Relaxed structures from a DFT study of Pd on In's site in In2O3 (Ia-3)

They can include metastable forms and reference structures, such as a clean host or a free molecule. Learned potentials proposed many of the starting structures, and made any amorphous part.

A periodic cell (In63O96Pd, net moment 1 μB), relaxed in HSE06:
160
Lattice="0 -10.157 -10.157 0 -10.157 10.157 -10.157 0 10.157" pbc="T T T"
In -2.187 -10.193 -7.623
O -0.963 -11.589 -6.397
O -1.418 -8.813 -6.082
In -2.542 -12.358 -5.069
In -0.005 -10.161 -5.074
In 0 -5.078 -5.078
O -1.421 -13.896 -4.101
O -3.65 -8.812 -4.114
O -4.112 -11.578 -3.728
O -0.969 -6.501 -3.742
O -1.347 -11.128 -3.648
In 0 -12.699 -2.881
In -2.191 -15.245 -2.533
In -2.89 -10.158 -2.537
In -2.193 -5.077 -2.545
In -5.087 -12.699 -2.191
In -0.002 -7.62 -2.197
O -3.737 -14.268 -1.419
O -6.443 -11.133 -1.429
O -1.348 -9.188 -1.42
O -0.976 -13.817 -1.341
O -4.117 -8.74 -1.349
O -0.961 -3.656 -1.345
O -1.411 -16.6 -0.966
O -3.674 -11.502 -0.963
O -1.423 -6.425 -0.979
In 0 -15.229 0.003
In -2.543 -13.038 0.001
In -7.65 -12.329 -0.019
In -5.094 -10.157 -0.004
In 0 -10.157 0
In -2.544 -7.965 -0.004
In -5.078 -5.078 0
In 0 -5.085 -0.003
In -2.544 -2.895 0.004
Pd 0 0 0
O -3.643 -16.583 0.969
O -1.42 -11.5 0.97
O -6.498 -8.81 0.972
O -3.663 -6.432 0.97
O -1.472 -1.397 1.024
O -0.904 -18.998 1.301
O -4.116 -13.808 1.343
O -6.099 -11.576 1.343
O -8.89 -11.068 1.344
O -0.972 -8.733 1.341
O -1.346 -14.259 1.421
O -3.739 -9.196 1.415
O -6.427 -6.049 1.421
O -1.346 -4.145 1.414
O -4.116 -3.67 1.351
In -5.079 -7.622 2.196
In -0.026 -2.538 2.179
In -2.883 -15.233 2.539
In -2.196 -10.156 2.536
In -7.299 -10.144 2.519
In -2.887 -5.088 2.542
In -5.092 -12.69 2.879
In -10.143 -7.641 2.867
In 0 -7.615 2.881
In -5.08 -2.545 2.891
O -1.337 -16.215 3.644
O -4.107 -16.652 3.732
O -6.426 -14.26 3.655
O -9.192 -13.809 3.721
O -0.97 -11.576 3.736
O -3.741 -11.128 3.652
O -8.811 -9.196 3.662
O -6.053 -8.737 3.735
O -4.107 -6.507 3.738
O -1.345 -6.053 3.667
O -6.426 -4.11 3.666
O -3.739 -0.978 3.666
O -3.661 -13.888 4.102
O -6.513 -11.492 4.097
O -1.421 -8.815 4.102
O -8.736 -6.43 4.108
O -3.658 -3.741 4.113
In -2.535 -17.432 5.066
In -5.079 -15.23 5.076
In -7.624 -13.036 5.072
In -2.543 -12.35 5.075
In -5.078 -10.157 5.079
In -7.613 -7.964 5.082
In -2.533 -7.278 5.085
In -5.078 -5.084 5.081
In 0 -5.078 5.079
In -7.622 -2.882 5.091
In -5.079 0 5.078
O -6.499 -16.573 6.044
O -1.421 -13.884 6.049
O -8.736 -11.499 6.055
O -3.644 -8.822 6.06
O -6.496 -6.426 6.054
O -6.05 -13.807 6.419
O -4.104 -11.577 6.422
O -9.187 -8.738 6.421
O -0.965 -6.505 6.436
O -6.05 -3.662 6.425
O -6.418 -19.336 6.491
O -3.731 -16.204 6.491
O -8.812 -14.261 6.49
O -1.346 -11.118 6.495
O -6.416 -9.186 6.505
O -3.731 -6.054 6.502
O -8.82 -4.099 6.513
In -5.077 -17.769 7.266
In -0.014 -12.673 7.29
In -5.065 -7.624 7.278
In -7.27 -15.226 7.615
In -7.961 -10.158 7.621
In -2.858 -10.17 7.638
In -7.274 -5.081 7.618
In -10.131 -17.776 7.978
In -5.078 -12.692 7.961
O -8.81 -16.169 8.743
O -3.73 -14.265 8.736
O -6.418 -11.118 8.742
O -8.811 -6.055 8.736
O -6.041 -16.644 8.806
O -9.185 -11.581 8.816
O -1.267 -9.246 8.813
O -4.058 -8.738 8.814
O -6.041 -6.506 8.814
O -9.253 -1.316 8.856
O -8.685 -18.917 9.133
O -6.494 -13.882 9.187
O -3.659 -11.504 9.185
O -8.737 -8.814 9.187
O -6.514 -3.731 9.188
In -7.613 -17.419 10.153
In -7.613 -12.348 10.161
In -5.062 -10.157 10.161
In -2.507 -7.985 10.176
In -7.614 -7.276 10.156
In -5.079 -5.078 10.157
O -8.734 -13.889 11.136
O -6.483 -8.812 11.12
O -8.745 -3.714 11.123
O -9.196 -16.658 11.502
O -6.04 -11.574 11.506
O -9.181 -6.497 11.498
O -8.809 -11.125 11.577
O -3.714 -9.181 11.586
O -6.42 -6.046 11.576
In -5.07 -7.614 12.348
In -10.155 -12.694 12.354
In -7.964 -15.237 12.702
In -7.267 -10.156 12.694
In -7.965 -5.069 12.69
O -8.81 -9.186 13.805
O -9.188 -13.813 13.899
O -6.045 -8.736 13.885
O -6.507 -11.501 14.271
O -8.736 -6.417 14.258
In -10.152 -10.153 15.231
In -7.615 -7.956 15.226
O -8.739 -11.501 16.239
O -9.194 -8.725 16.554
In -7.97 -10.121 17.78

A periodic cell (In63O96Pd, charge +1), relaxed in HSE06:
160
Lattice="0 -10.157 -10.157 0 -10.157 10.157 -10.157 0 10.157" pbc="T T T"
In -2.176 -10.175 -7.627
O -0.97 -11.582 -6.459
O -1.41 -8.81 -6.099
In -2.544 -12.356 -5.082
In 0 -5.078 -5.078
O -1.42 -13.891 -4.11
O -3.651 -8.815 -4.119
O -4.111 -11.577 -3.735
O -1.347 -11.128 -3.677
O -0.969 -6.504 -3.742
In 0 -12.701 -2.884
In -2.2 -15.239 -2.544
In -2.884 -10.157 -2.544
In -2.195 -5.086 -2.547
In -0.019 -17.784 -2.176
In -5.082 -12.701 -2.199
O -3.735 -14.267 -1.419
O -6.459 -11.127 -1.425
O -1.344 -9.188 -1.423
O -0.956 -3.656 -1.351
O -0.971 -13.834 -1.346
O -4.108 -8.74 -1.349
O -1.425 -16.615 -0.97
O -3.677 -11.503 -0.971
O -1.416 -6.417 -0.97
In -0.006 -15.239 0.003
In -2.544 -13.041 0
In -7.627 -12.333 -0.018
In -5.082 -10.154 -0.006
In 0 -10.157 0
In -2.538 -7.961 -0.003
In -5.078 -5.078 0
In -2.526 -2.881 -0.027
Pd 0 0 0
O -1.305 -1.277 0.868
O -3.648 -16.586 0.975
O -1.424 -11.502 0.969
O -6.501 -8.806 0.956
O -3.653 -6.416 0.969
O -0.868 -19.009 1.278
O -4.119 -13.808 1.342
O -6.1 -11.567 1.347
O -8.879 -11.024 1.305
O -0.969 -8.733 1.345
O -4.097 -3.644 1.335
O -1.349 -14.265 1.417
O -3.74 -9.187 1.416
O -6.428 -6.048 1.426
O -1.347 -4.057 1.41
In -0.003 -12.695 2.196
In -5.071 -7.61 2.195
In -2.885 -15.231 2.541
In -2.196 -10.154 2.538
In -7.276 -10.129 2.526
In -2.882 -5.066 2.536
In -5.091 -12.693 2.881
In -10.13 -7.631 2.881
In 0 -7.613 2.884
In -5.083 -2.541 2.885
O -1.335 -16.217 3.644
O -3.728 -0.975 3.648
O -4.106 -16.654 3.734
O -6.422 -14.263 3.661
O -9.182 -13.805 3.728
O -0.97 -11.573 3.74
O -3.742 -11.126 3.653
O -8.806 -9.201 3.656
O -6.048 -8.73 3.729
O -4.103 -6.495 3.733
O -1.342 -6.037 3.651
O -6.424 -4.103 3.662
O -3.662 -13.89 4.103
O -6.513 -11.492 4.097
O -1.417 -8.808 4.108
O -8.731 -6.428 4.109
O -3.66 -3.734 4.106
In -2.536 -17.432 5.066
In -5.077 -15.234 5.08
In -7.616 -13.042 5.082
In -2.547 -12.352 5.071
In -10.154 -10.163 5.075
In -5.079 -10.157 5.078
In -0.003 -10.151 5.082
In -7.61 -7.962 5.086
In -2.541 -7.272 5.074
In -5.08 -5.08 5.077
In 0 -5.078 5.078
In -7.621 -2.881 5.091
In -5.079 0 5.079
O -1.426 -13.886 6.048
O -8.74 -11.506 6.049
O -6.497 -16.579 6.051
O -3.644 -8.822 6.06
O -6.495 -6.424 6.054
O -6.054 -13.819 6.424
O -4.109 -11.583 6.428
O -9.187 -8.741 6.417
O -0.975 -6.509 6.429
O -6.051 -3.66 6.423
O -6.43 -19.339 6.509
O -3.733 -16.211 6.495
O -8.815 -14.276 6.506
O -1.351 -11.113 6.501
O -6.415 -9.188 6.504
O -3.735 -6.051 6.496
O -8.822 -4.097 6.513
In -5.075 -17.773 7.272
In -0.027 -12.683 7.276
In -5.066 -7.621 7.275
In -7.275 -15.248 7.621
In -7.961 -10.16 7.619
In -2.881 -10.184 7.631
In -7.272 -5.082 7.616
In -5.086 -12.704 7.962
In -10.154 -7.619 7.961
O -8.81 -16.257 8.747
O -3.729 -14.266 8.731
O -6.417 -11.127 8.741
O -8.808 -6.049 8.74
O -6.06 -16.669 8.822
O -9.188 -11.58 8.812
O -4.057 -8.747 8.81
O -6.038 -6.506 8.815
O -1.278 -9.29 8.852
O -9.289 -1.305 8.879
O -6.504 -13.898 9.188
O -3.656 -11.508 9.201
O -8.733 -8.812 9.188
O -6.509 -3.727 9.182
O -8.852 -19.036 9.289
In -7.631 -17.432 10.184
In -7.619 -12.353 10.16
In -5.075 -10.16 10.163
In -2.53 -7.981 10.175
In -7.613 -7.273 10.157
In -10.151 -5.075 10.154
In -5.079 -5.078 10.157
O -8.741 -13.897 11.127
O -6.48 -8.81 11.128
O -8.732 -3.698 11.127
O -9.201 -16.658 11.508
O -6.049 -11.574 11.506
O -9.186 -6.48 11.503
O -8.813 -11.126 11.58
O -3.699 -9.187 11.582
O -6.422 -6.046 11.576
In -10.139 -2.53 12.333
In -5.075 -7.613 12.356
In -7.962 -15.228 12.704
In -7.273 -10.157 12.701
In -7.958 -5.075 12.701
O -8.811 -9.186 13.834
O -9.188 -13.81 13.899
O -6.046 -8.737 13.892
O -6.506 -11.499 14.276
O -8.737 -6.422 14.267
In -7.613 -7.958 15.239
O -8.747 -11.504 16.257
O -9.187 -8.732 16.616
In -7.981 -10.139 17.784

A periodic cell (In63O96Pd, charge +1), relaxed in HSE06:
160
Lattice="0 -10.157 -10.157 0 -10.157 10.157 -10.157 0 10.157" pbc="T T T"
In -2.175 -10.175 -7.627
O -0.969 -11.582 -6.459
O -1.409 -8.81 -6.1
In -2.543 -12.357 -5.082
In 0.001 -5.079 -5.079
O -1.419 -13.892 -4.111
O -3.65 -8.816 -4.12
O -4.11 -11.577 -3.735
O -1.346 -11.128 -3.678
O -0.969 -6.504 -3.742
In 0.001 -12.702 -2.884
In -2.199 -15.239 -2.544
In -2.883 -10.157 -2.545
In -2.194 -5.087 -2.548
In -0.018 -17.784 -2.176
In -5.081 -12.701 -2.2
O -3.734 -14.268 -1.42
O -6.458 -11.127 -1.426
O -1.344 -9.188 -1.424
O -0.955 -3.656 -1.351
O -0.97 -13.835 -1.347
O -4.108 -8.74 -1.35
O -1.424 -16.616 -0.971
O -3.677 -11.504 -0.972
O -1.415 -6.417 -0.971
In -0.006 -15.239 0.003
In -2.544 -13.041 0
In -7.626 -12.333 -0.019
In -5.082 -10.154 -0.007
In 0.001 -10.157 -0.001
In -2.537 -7.961 -0.004
In -5.078 -5.079 -0.001
In -2.525 -2.882 -0.028
Pd 0.001 0 -0.001
O -1.304 -1.278 0.867
O -3.648 -16.587 0.974
O -1.423 -11.502 0.969
O -6.5 -8.807 0.955
O -3.653 -6.416 0.968
O -0.867 -19.009 1.277
O -4.119 -13.808 1.341
O -6.099 -11.567 1.346
O -8.879 -11.025 1.304
O -0.969 -8.734 1.344
O -4.096 -3.645 1.335
O -1.349 -14.266 1.417
O -3.739 -9.187 1.415
O -6.427 -6.048 1.426
O -1.346 -4.058 1.409
In -0.002 -12.695 2.195
In -5.07 -7.61 2.194
In -2.884 -15.232 2.541
In -2.195 -10.154 2.537
In -7.275 -10.13 2.525
In -2.881 -5.066 2.535
In -5.09 -12.693 2.881
In -10.129 -7.631 2.881
In 0 -7.613 2.883
In -5.082 -2.542 2.884
O -1.335 -16.217 3.644
O -3.727 -0.975 3.648
O -4.105 -16.654 3.734
O -6.422 -14.263 3.66
O -9.182 -13.806 3.727
O -0.97 -11.573 3.739
O -3.741 -11.126 3.653
O -8.806 -9.201 3.655
O -6.047 -8.731 3.729
O -4.103 -6.496 3.732
O -1.341 -6.038 3.65
O -6.423 -4.103 3.661
O -3.661 -13.89 4.103
O -6.512 -11.492 4.096
O -1.417 -8.808 4.108
O -8.73 -6.428 4.108
O -3.66 -3.735 4.105
In -2.535 -17.433 5.065
In -5.076 -15.234 5.08
In -7.615 -13.042 5.082
In -2.547 -12.352 5.07
In -10.153 -10.163 5.074
In -5.078 -10.157 5.078
In -0.003 -10.151 5.082
In -7.609 -7.963 5.086
In -2.541 -7.273 5.074
In -5.08 -5.08 5.076
In 0.001 -5.079 5.078
In -7.621 -2.882 5.09
In -5.078 0 5.078
O -1.426 -13.887 6.047
O -8.739 -11.507 6.048
O -6.496 -16.58 6.051
O -3.644 -8.822 6.06
O -6.495 -6.424 6.053
O -6.053 -13.819 6.424
O -4.109 -11.584 6.427
O -9.186 -8.741 6.416
O -0.974 -6.509 6.429
O -6.051 -3.661 6.422
O -6.429 -19.34 6.508
O -3.733 -16.211 6.495
O -8.815 -14.277 6.506
O -1.35 -11.113 6.5
O -6.415 -9.188 6.503
O -3.734 -6.052 6.496
O -8.821 -4.097 6.512
In -5.074 -17.773 7.272
In -0.027 -12.683 7.275
In -5.065 -7.622 7.275
In -7.275 -15.248 7.621
In -7.961 -10.16 7.619
In -2.881 -10.185 7.631
In -7.272 -5.083 7.615
In -5.086 -12.704 7.962
In -10.154 -7.62 7.96
O -8.81 -16.257 8.747
O -3.729 -14.266 8.73
O -6.416 -11.127 8.74
O -8.807 -6.049 8.739
O -6.06 -16.67 8.821
O -9.187 -11.581 8.812
O -4.057 -8.747 8.81
O -6.037 -6.506 8.814
O -1.277 -9.29 8.852
O -9.289 -1.305 8.879
O -6.503 -13.899 9.187
O -3.656 -11.508 9.201
O -8.733 -8.813 9.187
O -6.508 -3.728 9.182
O -8.851 -19.037 9.289
In -7.631 -17.433 10.184
In -7.619 -12.353 10.159
In -5.074 -10.161 10.162
In -2.53 -7.982 10.175
In -7.612 -7.274 10.156
In -10.15 -5.075 10.153
In -5.078 -5.079 10.156
O -8.74 -13.897 11.127
O -6.479 -8.811 11.127
O -8.732 -3.699 11.127
O -9.201 -16.658 11.507
O -6.048 -11.574 11.505
O -9.186 -6.48 11.503
O -8.812 -11.127 11.58
O -3.698 -9.187 11.581
O -6.422 -6.047 11.576
In -10.138 -2.531 12.332
In -5.075 -7.614 12.356
In -7.961 -15.228 12.704
In -7.273 -10.157 12.701
In -7.957 -5.076 12.7
O -8.81 -9.187 13.834
O -9.187 -13.81 13.898
O -6.046 -8.738 13.891
O -6.506 -11.499 14.276
O -8.737 -6.423 14.267
In -7.613 -7.958 15.238
O -8.747 -11.504 16.256
O -9.186 -8.733 16.615
In -7.981 -10.139 17.783
